Simulation summary

At the HSE06-D3(BJ)//r2SCAN+rVV10 level, the reaction [C10H22Si]H* + RuO4 → [C10H22Si]ORuO2(OH)* at a full inhibitor layer of (dimethylamino)dimethyl(octyl)silane (bound by SiMe2(nOct)(NMe2) + H* → SiC10H23* + C2H7N; 0.7 per nm²) on SiOCH model surface of methylated a-SiO2 (2.8 Si-CH3/nm², 1.4 OH/nm²) (1.45 nm² cell) (remark: not checked against measurements; its electronic state is in doubt; one patch of a glass that a learned potential made; the slab may have a lower form) shows an apparent activation energy relative to the separated reactants of 0.45 eV and a ΔE‡ (from the adsorbed state) of 0.91 eV.
According to rev-vdW-DF2//r2SCAN+rVV10, the reaction Mo(NtBu)2(NMe2)2 → Mo(NtBu)2(NMe2)* + NMe2* (Mo(NtBu)2(NMe2)2 = bis(tert-butylimido)bis(dimethylamido)molybdenum) at a full inhibitor layer of aniline (bound by aniline → C6H6N* + ½ H2; 4.5 per nm²), less one molecule per cell, on bare TiN(100) (1.78 nm² cell) (remark: not checked against measurements; a higher saddle may lie on the way; from a constrained structure, not a true saddle; the inhibitors move aside, over an unknown barrier) has an apparent activation energy relative to the separated reactants of 2.69 eV, a ΔE‡ (from the adsorbed state) of 3.32 eV and an inhibitor-induced shift in transition-state energy (inhibited minus uninhibited surface, each at its best site) of 4.87 eV.
According to r2SCAN+rVV10, the reaction Si-O + H2O → Si-OH + H-O of one molecule with one Si-O bond in amorphous phase of Zn2SiO4 (mean over 3 typical bonds) (remark: barely checked against measurements; a learned potential made the glass; probably about 0.2 eV too low, to judge by coupled cluster on molecules; the search is unsure in glasses with a metal; at some sites the attacked bond doesn't fully break; at some sites it includes a lasting rearrangement of the glass) has a saddle-point energy (isolated molecule + pristine glass taken as zero) of 1.19 eV.
At the optB88-vdW//r2SCAN+rVV10 level, the reaction [C2H3O2]* + MoCl5 → Cl* + [C2H3O2]MoCl4* at a full inhibitor layer of acetic acid (bound by AcOH → C2H3O2* + ½ H2; 7.4 per nm²) on bare W(110) (1.48 nm² cell) (remark: not checked against measurements) shows an apparent activation energy relative to the separated reactants of 1.27 eV and a reaction energy with the products still adsorbed, referenced to the separated reactants of -0.52 eV.